Within GGA-PBEsol, Ga2Te3 (I41md) (+0.75% biaxial strain in the (001) plane) (remark: doubtful) is found to have an average high-frequency dielectric constant of 8.227 and a directionally averaged long-wavelength refractive index of 2.868.